Calculated properties

Crystal & Theory & Remark & Adatom binding energy relative to the free atom (negative = bound) [eV] \\
\hline
a single Pt adatom on Ta(110) under 3% of biaxial compression & PBEsol & the same calculation in r2SCAN+rVV10 missed its lab check on metal adatoms & -7.652 \\
individual gallium atom on otherwise adsorbate-free NiSi(010) (Pnma indexing, smallest lattice constant b) & rev-vdW-DF2 & the same calculation in r2SCAN+rVV10 missed its lab check on metal adatoms; probably depends on the cell's size; the thin slab distorts; the surface is metastable, as it has a lower form & -3.456 \\
a single Mn adatom on Rh(111) under 1.5% of biaxial tension & r2SCAN+rVV10 & this method missed its lab check on metal adatoms; the slab's magnetism may be an artefact & -3.753 \\
Pt adatom on S-covered Pt(111) (θ = 0.25 ML) & r2SCAN+rVV10 & this method missed its lab check on metal adatoms; the program warned about an electronic state; the added element's arrangement is assumed & -4.401 \\